Calculated properties

[r²SCAN] the (21-33) twin boundary in WC-type WC: shortest C-C distance = 1.54 Å, shortest C-W distance = 2.11 Å, shortest W-W distance = 2.61 Å